ωB97X-D3(BJ) predicts that the gas-phase oxidative addition of Cl₂ to RhCl₃ to form RhCl₅ (remark: the path may end in a higher isomer of the product) has a Cl–Cl distance of the broken bond in the product of 4.46 Å, a Mayer bond order of the broken Cl–Cl bond in the product of 0.10, an equilibrium Rh-Cl distance of the shorter new bond in the product of 2.18 Å, a product-state Mayer bond order of the shorter Rh-Cl bond formed of 1.05, a length of the longer newly formed Rh–Cl bond in the product of 2.34 Å and a Mayer bond order of the longer newly formed Rh-Cl bond in the product of 0.63.